First-principles data

transition-state theory on optB88-vdW//r2SCAN+rVV10 gives the reaction HfCp(OMe)3 → Hf(C5H5)(OMe)2* + OMe* (HfCp(OMe)3 = (cyclopentadienyl)trimethoxohafnium) at a full inhibitor layer of aniline (bound by aniline → C6H6N* + ½ H2; 5.4 per nm²) on Cu (111), bare (surface cell area 1.48 nm², p = 10 Pa) (remark: not checked against measurements; a structure isn't fully relaxed; a surface atom is drawn up, over an unknown barrier; from a constrained structure, not a true saddle; the final products' energy is unknown; with estimated vibrations) a log10 of the site-normalized net reaction rate in s⁻¹ at 150 °C, with competing channels neglected of -32.3, a log10 of the site-normalized net reaction rate in s⁻¹ at 250 °C, with competing channels neglected of -26.9 and a log10 of the site-normalized net reaction rate in s⁻¹ at 350 °C, with competing channels neglected of -23.2. transition-state theory on rev-vdW-DF2//r2SCAN+rVV10 predicts that the reaction [C7H5O2]* + Hf(NMe2)4 → NMe2* + [C7H5O2]Hf(NMe2)3 (Hf(NMe2)4 = tetrakis(dimethylamido)hafnium) at a full inhibitor layer of benzoic acid (bound by PhCOOH + NH2* → C7H5O2* + NH3; 4.3 per nm²), less one molecule per cell, on amorphous Si3N4 film surface with NH2 and NH site densities of 4.3 and 4.3 nm⁻², respectively (surface cell area 1.16 nm², p = 10 Pa) (remark: not checked against measurements; from a constrained structure, not a true saddle; its edge-sharing tetrahedra may be unusually reactive; one patch of a glass that a learned potential made; the final products' energy is unknown; the slab has a lower form; with estimated vibrations) has a log10 of the site-normalized net reaction rate in s⁻¹ at 150 °C, with competing channels neglected of -54.3, a log10 of the site-normalized net reaction rate in s⁻¹ at 250 °C, with competing channels neglected of -45.2 and a log10 of the site-normalized net reaction rate in s⁻¹ at 350 °C, with competing channels neglected of -39.0. transition-state theory on rev-vdW-DF2//r2SCAN+rVV10 predicts that the reaction Si-H* + Si3H8 → Si-SiH3* + SiH3(SiH3) on Si(110) at 1 ML H coverage (one H on every top-layer Si) (surface cell area 1.25 nm², p = 10 Pa) (remark: this method missed its lab check on sticking probabilities) has a log10 of the site-normalized net reaction rate in s⁻¹ at 150 °C, with competing channels neglected of -24.2, a log10 of the site-normalized net reaction rate in s⁻¹ at 250 °C, with competing channels neglected of -19.7, a log10 of the site-normalized net reaction rate in s⁻¹ at 350 °C, with competing channels neglected of -16.6 and a log10 of the site-normalized net reaction rate in s⁻¹ at 450 °C, with competing channels neglected of -14.3. transition-state theory on r2SCAN+rVV10 gives the reaction Ta(NtBu)(NMe2)3 → C10H26N4Ta* + H* (by C-H scission; Ta(NtBu)(NMe2)3 = (tert-butylimido)tris(dimethylamido)tantalum) at a full inhibitor layer of butanethiol (bound by BuSH → C4H9S* + ½ H2; 6.1 per nm²) on bare W(110) (1.48 nm² cell, gas at 10 Pa) (remark: not checked against measurements; from a constrained structure, not a true saddle; the final products' energy is unknown; with estimated vibrations) a log10 of the site-normalized net reaction rate in s⁻¹ at 150 °C, with competing channels neglected of -77.1, a log10 of the site-normalized net reaction rate in s⁻¹ at 250 °C, with competing channels neglected of -63.7 and a log10 of the site-normalized net reaction rate in s⁻¹ at 350 °C, with competing channels neglected of -54.5. transition-state theory on HSE06-D3(BJ)//r2SCAN+rVV10 predicts that the reaction O-H* + Hf(NO3)4 → O-Hf(NO3)3* + HNO3 at a full inhibitor layer of acetic acid (bound by AcOH + OH* → C2H3O2* + H2O; 6.7 per nm²), less one molecule per cell, on a-HfO2 with an OH site density of 6.7 sites/nm² (surface cell area 1.19 nm², p = 10 Pa) (remark: not checked against measurements; a surface atom is drawn up, over an unknown barrier; from a constrained structure, not a true saddle; one patch of a glass that a learned potential made; with estimated vibrations) has a log10 of the site-normalized net reaction rate in s⁻¹ at 150 °C, with competing channels neglected of -4.0, a log10 of the site-normalized net reaction rate in s⁻¹ at 250 °C, with competing channels neglected of -3.4 and a log10 of the site-normalized net reaction rate in s⁻¹ at 350 °C, with competing channels neglected of -3.4. transition-state theory on r2SCAN+rVV10 predicts that the reaction MoO2(acac)2 → C10H13MoO6* + H* (by C-H scission, on the surface's metal atoms; MoO2(acac)2 = bis(acetylacetonato)dioxomolybdenum) at a full inhibitor layer of butanethiol (bound by BuSH → C4H9S* + ½ H2; 5.6 per nm²) on TiN(100) (clean surface) (surface cell area 1.78 nm², p = 10 Pa) (remark: not checked against measurements; from a constrained structure, not a true saddle; its electronic state is in doubt; the final products' energy is unknown; the reference layer relaxed to a lower form; with estimated vibrations) has a log10 of the site-normalized net reaction rate in s⁻¹ at 150 °C, with competing channels neglected of -46.1, a log10 of the site-normalized net reaction rate in s⁻¹ at 250 °C, with competing channels neglected of -38.4 and a log10 of the site-normalized net reaction rate in s⁻¹ at 350 °C, with competing channels neglected of -33.1. transition-state theory on rev-vdW-DF2//r2SCAN+rVV10 predicts that the reaction MoO2Cl2 → MoO2Cl* + Cl* at a full inhibitor layer of butanethiol (bound by BuSH + OH* → C4H9S* + H2O; 5.8 per nm²), less one molecule per cell, on La2O3(0001) (hexagonal, hydroxylated, 10.0 OH/nm²) (surface cell area 1.20 nm², p = 10 Pa) (remark: not checked against measurements; from a constrained structure, not a true saddle; in the adsorbed product the ligand only bridges to the surface; the product can fall back, so it assumes a further step that takes 1 s; the slab has a lower form; the surface has many forms, and lower ones may exist; the top may be a constrained point on the way into the layer; the top of the way in, as none of the reaction's own was located; with estimated vibrations) has a log10 of the site-normalized net reaction rate in s⁻¹ at 250 °C, with competing channels neglected of -10.1, a log10 of the site-normalized net reaction rate in s⁻¹ at 400 °C, with competing channels neglected of -11.1 and a log10 of the site-normalized net reaction rate in s⁻¹ at 550 °C, with competing channels neglected of -11.7. transition-state theory on ωB97M-V//r2SCAN+rVV10 gives the reaction O-[C5H10F3Si]* + MoO2Cl2 → O-MoOCl2(O[C5H10F3Si])* at a full inhibitor layer of (dimethylamino)dimethyl(3,3,3-trifluoropropyl)silane (bound by SiMe2(C2H4CF3)(NMe2) + H* → SiC5H10F3* + C2H7N; 1.8 per nm²) on a-Al2O3 with an OH site density of 7.2 sites/nm² (surface cell area 1.11 nm², p = 10 Pa) (remark: not checked against measurements; one patch of a glass that a learned potential made; the product can fall back, so it assumes a further step that takes 1 s; the slab has a lower form; with estimated vibrations) a log10 of the site-normalized net reaction rate in s⁻¹ at 250 °C, with competing channels neglected of -8.7, a log10 of the site-normalized net reaction rate in s⁻¹ at 400 °C, with competing channels neglected of -10.0 and a log10 of the site-normalized net reaction rate in s⁻¹ at 550 °C, with competing channels neglected of -11.0. transition-state theory on optB88-vdW//r2SCAN+rVV10 predicts that the reaction [C4H10O3Si]H* + HfCp(NMe2)3 → [C4H10O3Si]Hf(C5H5)(NMe2)2* + HNMe2 (HfCp(NMe2)3 = (cyclopentadienyl)tris(dimethylamido)hafnium) at a full inhibitor layer of butyltrihydroxysilane (bound by Si(nBu)(OH)3 → SiC4H11O3* + ½ H2; 5.1 per nm²), less one molecule per cell, on Ru (0001), bare (surface cell area 1.57 nm², p = 10 Pa) (remark: not checked against measurements; a product has no bond to the surface, and might desorb; an unconfirmed saddle; the reference layer relaxed to a lower form; the separated products may be too high; with estimated vibrations) has a log10 of the site-normalized net reaction rate in s⁻¹ at 150 °C, with competing channels neglected of -10.3, a log10 of the site-normalized net reaction rate in s⁻¹ at 250 °C, with competing channels neglected of -9.7 and a log10 of the site-normalized net reaction rate in s⁻¹ at 350 °C, with competing channels neglected of -9.2. transition-state theory on ωB97M-V//r2SCAN+rVV10 predicts that the reaction Mo(CO)3(cht·H)* + H2 → MoH(CO)3(cht·H)* + H* (with that H on an atom that held the fragment) on amorphous TiO2 at an OH density of 4.1 per nm² on which Mo(cht)(CO)3 has bound as O-Mo(CO)3(cht·H)* by taking H from a surface O-H* (surface cell area 1.46 nm², p = 10 Pa) (remark: not checked against measurements; a higher saddle may lie on the way; one patch of a glass that a learned potential made; the product can fall back, so it assumes a further step that takes 1 s; with estimated vibrations) has a log10 of the site-normalized net reaction rate in s⁻¹ at 150 °C, with competing channels neglected of -8.9, a log10 of the site-normalized net reaction rate in s⁻¹ at 250 °C, with competing channels neglected of -8.4, a log10 of the site-normalized net reaction rate in s⁻¹ at 350 °C, with competing channels neglected of -8.0 and a log10 of the site-normalized net reaction rate in s⁻¹ at 450 °C, with competing channels neglected of -7.7. transition-state theory on r2SCAN+rVV10 predicts that the reaction Ta(NMe2)5 → Ta(NMe2)4* + NMe2* (Ta(NMe2)5 = pentakis(dimethylamido)tantalum) at a full inhibitor layer of bis(dimethylamino)dimethylsilane (bound by SiMe2(NMe2)2 → SiC4H12N* + C2H6N*; 1.3 per nm²), less one molecule per cell, on bare cubic TaN(100), distorted (surface cell area 1.54 nm², p = 10 Pa) (remark: not checked against measurements; from a constrained structure, not a true saddle; its electronic state is in doubt; the ideal slab's distortion is peculiar to this cell; the product can fall back, so it assumes a further step that takes 1 s; with estimated vibrations) has a log10 of the site-normalized net reaction rate in s⁻¹ at 150 °C, with competing channels neglected of 1.6, a log10 of the site-normalized net reaction rate in s⁻¹ at 250 °C, with competing channels neglected of 1.5 and a log10 of the site-normalized net reaction rate in s⁻¹ at 350 °C, with competing channels neglected of 0.4. transition-state theory on rev-vdW-DF2//r2SCAN+rVV10 predicts that the reaction Mo(CO)6 → Mo(CO)5* + CO* on pristine NiSi(010) in the Pnma setting, where b is the smallest lattice parameter (surface cell area 1.13 nm², p = 10 Pa) (remark: this method missed its lab check on sticking probabilities; a lower path may exist; the product can fall back, so it assumes a further step that takes 1 s; the slab has a lower form) has a log10 of the site-normalized net reaction rate in s⁻¹ at 150 °C, with competing channels neglected of -0.2, a log10 of the site-normalized net reaction rate in s⁻¹ at 250 °C, with competing channels neglected of -0.3, a log10 of the site-normalized net reaction rate in s⁻¹ at 350 °C, with competing channels neglected of -0.4 and a log10 of the site-normalized net reaction rate in s⁻¹ at 450 °C, with competing channels neglected of -1.8. transition-state theory on r2SCAN+rVV10 predicts that the reaction Mo(MeCp)(CO)2(NO) → O* + C8H7MoNO2* (Mo(MeCp)(CO)2(NO) = dicarbonyl(methylcyclopentadienyl)(nitrosyl)molybdenum) at a full inhibitor layer of aniline (bound by aniline → C6H6N* + ½ H2; 2.6 per nm²), less one molecule per cell, on bare Mo(110) (1.54 nm² cell, gas at 10 Pa) (remark: not checked against measurements; with estimated vibrations) has a log10 of the site-normalized net reaction rate in s⁻¹ at 150 °C, with competing channels neglected of 4.2, a log10 of the site-normalized net reaction rate in s⁻¹ at 250 °C, with competing channels neglected of 4.2 and a log10 of the site-normalized net reaction rate in s⁻¹ at 350 °C, with competing channels neglected of 4.1. transition-state theory on r2SCAN+rVV10 gives the reaction [C2F3O2]* + HfCp(NMe2)3 → NMe2* + [C2F3O2]Hf(C5H5)(NMe2)2 (HfCp(NMe2)3 = (cyclopentadienyl)tris(dimethylamido)hafnium) at a full inhibitor layer of CF3COOH (bound by CF3COOH + OH* → C2O2F3* + H2O; 3.4 per nm²), less one molecule per cell, on a-SiO2 with an OH site density of 4.1 sites/nm² (surface cell area 1.45 nm², p = 10 Pa) (remark: not checked against measurements; one patch of a glass that a learned potential made; the slab has a lower form; with estimated vibrations) a log10 of the site-normalized net reaction rate in s⁻¹ at 150 °C, with competing channels neglected of -13.2, a log10 of the site-normalized net reaction rate in s⁻¹ at 250 °C, with competing channels neglected of -11.4 and a log10 of the site-normalized net reaction rate in s⁻¹ at 350 °C, with competing channels neglected of -10.1. transition-state theory on r2SCAN+rVV10 predicts that the reaction Ge-H* + MoCl5 → Ge-Cl* + MoHCl4 on (2×1)-reconstructed Si0.5Ge0.5(100) with each dimer atom capped by one H (surface cell area 1.22 nm², p = 10 Pa) (remark: this method missed its lab check on sticking probabilities; one random arrangement of the alloy; with estimated vibrations) has a log10 of the site-normalized net reaction rate in s⁻¹ at 150 °C, with competing channels neglected of 1.0, a log10 of the site-normalized net reaction rate in s⁻¹ at 250 °C, with competing channels neglected of 0.7, a log10 of the site-normalized net reaction rate in s⁻¹ at 350 °C, with competing channels neglected of 0.5 and a log10 of the site-normalized net reaction rate in s⁻¹ at 450 °C, with competing channels neglected of 0.4. transition-state theory on r2SCAN+rVV10 predicts that the reaction Ge-H* + SiCl4 → Ge-SiCl3* + HCl on Ge(100) (2×1) reconstructed surface with every dimer atom capped by one H (surface cell area 1.28 nm², p = 10 Pa) (remark: this method missed its lab check on sticking probabilities; with estimated vibrations) has a log10 of the site-normalized net reaction rate in s⁻¹ at 150 °C, with competing channels neglected of -17.4, a log10 of the site-normalized net reaction rate in s⁻¹ at 250 °C, with competing channels neglected of -14.0, a log10 of the site-normalized net reaction rate in s⁻¹ at 350 °C, with competing channels neglected of -11.6 and a log10 of the site-normalized net reaction rate in s⁻¹ at 450 °C, with competing channels neglected of -9.9.